Calculated properties

When Be2ZnSe3 (Cc, #9) is calculated with PET-OMAD-S (machine-learned potential), the enthalpy of formation is -0.76 eV atom⁻¹. We ran r2SCAN+D3(BJ)-ATM on a neutral La-site vacancy (V_La) in CsLa2CuSe4 (Cmcm, #63) (32-atom cell, chemical potentials of the pure elements) (remark: doubtful: it includes the strain energy of another functional's geometry) and found that its defect formation energy is 8.03 eV. We ran MACE-MPA-0 (machine-learned potential) on Ba5BiSbO2 (Cm, #8) and found that its bulk modulus K is 27 GPa. When La2Ru2GeSi (P4mm, #99) is calculated with MACE-MPA-0 (machine-learned potential), the bulk modulus K is 52 GPa. We ran HSE06+D3(BJ) on a sheet of Mg2VI6 (C2/m, #12) (layer count 1) and found that its hole conductivity effective mass (directional harmonic mean) is 1.475 m0 and its largest atomic spin magnetic moment is 2.818 μ_B. When Ti substituting for Ge in ZnGeO3 (Pnma) (1 in 8) is calculated with PBEsol+DMFT, the maximum PM-phase persistent d-shell moment is 0.008 μ_B and the largest instantaneous d-shell moment m_inst is 1.174 μ_B. We ran DFT-PBEsol on a neutral Sn-site vacancy (V_Sn) (next to 2 Ge and 2 Sn) in Sn3Ge7Si2 (C2, #5) (36-atom simulation cell) and found that its electronic density of states near the Fermi level (within about 0.4 eV) is 0.208 states/eV per atom. When Fe incorporated on the Co sublattice (Fe_Co) in BaCo2F6 (P-31m, #162) (on 1 of 6 sublattice sites) is calculated with DFT-r2SCAN (remark: doubtful), the length of lattice vector a is 5.399 Å, the c lattice constant is 5.585 Å and the ⟨dNN⟩ (dopant site, 6-fold coordination) is 2.051 Å. We ran TM on the BaAg2Zn2 (100) surface (I4/mmm, #139) (7.1 Å thin film) (remark: doubtful) and found that its electronic density of states near the Fermi level (within about 0.2 eV) is 0.442 states/eV per atom. We ran DFT-HSE06 on S incorporated on the N sublattice (S_N) in pyrite-type GeN2 (on 1 of 16 sublattice sites) (remark: doubtful: it includes the strain energy of another functional's geometry) and found that its substitutional energy is 4.80 eV. We ran rVV10 on a sheet of TiSnPtSe6 (P312) (2 layers) and found that its VBM depth below vacuum is 5.81 eV. We ran DFT-HSE06 on a neutral P-on-Ga antisite (site 2 of 4) in Ga4NP3 (P3m1) (32-atom cell) and found that its calculated largest energy gap near the Fermi level is 0.207 eV and its calculated energy of the lowest unoccupied state relative to the highest occupied state is 0.000 eV.